Calculated properties

Li2TlAsTe4 [I-42m] by r2SCAN -> formation energy -0.46 eV/atom